Computed values

rev-vdW-DF2 run on SiClF/IrSi(011), Si-terminated, axes b < a < c finished: Bader net charge Q_ads = 0.62 e, work-function difference between the surface with and without the adsorbate, one adsorbate per 1.57 nm² = 0.19 eV, top harmonic vibrational frequency of the adsorbed species = 830 1/cm
rev-vdW-DF2 run on bare (111)-oriented copper surface, ordered monolayer of the thiol C11H24OS (R-SH → RS* + ½ H2, R = 11-hydroxyundecyl), 4.55 × 10¹⁴ molecules/cm², 1 per cell (remark: this kind of calculation missed its lab check; without the metal adatoms that real thiolates bind; such changes were mostly too negative) finished: work function change upon coating = -0.79 eV
B3LYP-D4/C-PCM run on intermediate in the aqueous cleavage of the Si-F bond of SiH2(SiH3)-F (a cluster model of silicon after a halogen's etch) by acid hydrolysis with H3O⁺, 3 further explicit waters, etchant at 1 mol/L, associative path; at this point: adduct finished: Si–F(leaving group) distance = 1.678 angstrom, Si–O distance to the incoming group = 2.397 angstrom, angle subtended at the central atom by the added group and the leaving group = 175 °
ωB97M-V/SMD//B3LYP-D4 run on hydrolytic cleavage of the silicon–carbon bond in Si(CH₂SiH₃)₂(OH)-CH₂SiH₃ (a molecular model for SiC or SiCO) by H₃O⁺ in aqueous acid, 1 M etchant, +3 explicit H2O, dissociative route (remark: this method missed its lab check; probably too high, as the hydronium must stay beside the bond) finished: electronic energy of the third intermediate relative to the separated reactants (with the bond broken and nothing in its place) = 53.0 kJ/mol, electronic energy of the product complex relative to the isolated reactants = -108.6 kJ/mol
rev-vdW-DF2 run on BCl adsorbed on the Co(0001) surface finished: Bader net charge Q_ads = -0.12 e, work-function difference between the surface with and without the adsorbate, one adsorbate per 0.85 nm² = 0.09 eV, top harmonic vibrational frequency of the adsorbed species = 899 1/cm
HSE06 run on BN (F-43m), Si on B's site, in its lowest form at each charge (remark: not checked against measurements) finished: (-1/+1) transition level above the valence band = 5.77 eV, pressure dependence of the (+1/-1) level above E_V, d(E_T − E_V)/dP = 11 meV/GPa, d[E_C − ε(+1/-1)]/dP = -8 meV/GPa
r²SCAN with half a core hole run on amorphous multicomponent oxide with In, Ga and Zn cations in a mole ratio of 5:1:6, random O atom, in the absence of defects (remark: such values missed their lab check; a learned potential made the glass) finished: average centre of mass of the K-edge X-ray absorption spectra of the 5 oxygen atoms bound to 3 In and 1 Zn, taken between 528 and 548 eV with 1 eV broadening on an energy axis calibrated to the measured ZnO peak = 538.42 eV, average centre of mass of the K-edge X-ray absorption spectra of the 5 oxygen atoms bound to 1 In and 3 Zn, taken between 528 and 548 eV with 1 eV broadening on an energy axis calibrated to the measured ZnO peak = 538.78 eV
optB88-vdW//r²SCAN+rVV10 run on Ru (0001), bare, reaction Ru(chd)(CO)3 → Ru(chd)(CO)3* (between the inhibitors; Ru(chd)(CO)3 = tricarbonyl(1,3-cyclohexadiene)ruthenium) at a full inhibitor layer of butanal (bound by butanal → C4H7O* + ½ H2; 3.8 per nm²), less one molecule per cell,, supercell area of 1.57 nm² (remark: not checked against measurements; the inhibitors move aside, over an unknown barrier) finished: ΔE, separated reactants → adsorbed products = -2.58 eV
LAK on r²SCAN geometries run on amorphous InGaZnO₄, O atom (bonded to 2 In and 2 Zn at 1.90 to 2.35 Å), defect-free quenched configuration #8 (remark: such values missed their lab check; a learned potential made the glass) finished: ¹⁷O quadrupole coupling constant (C_Q) = 2.89 MHz
PBEsol run on rock-salt NZr (#225), N-site S (remark: not checked against measurements) finished: principal value of the isotropic elastic dipole tensor, P (positive = expansive) = 17.9 eV
dielectric-dependent range-separated hybrid r²SCAN run on V_Sn in free-standing phosphorene-like (puckered) monolayer SnSe (remark: a shallow level, mostly set by the cell's size; depends on the cell's size; one charge is never the lowest in HSE06 (negative U); such values missed their lab check) finished: (-2/-1) double acceptor level above the valence band = 0.83 eV, (-2/-1) double acceptor level below the conduction band = 1.36 eV, charge-state transition energy E(-1/-2) on the absolute vacuum scale = -4.26 eV
ωB97M-V/SMD//B3LYP-D4 with 12 explicit outer waters run on the aqueous equilibrium [CuF(H2O)5]⁺ ⇌ [CuF(OH)(H2O)3] + H2O + H⁺ (remark: this method missed its lab check; the method's mean absolute error on like measurements is 1.6 log units) finished: pKa (25 °C) = 7.3, standard free energy of reaction (ΔG°_r, 25 °C) = 41.8 kJ/mol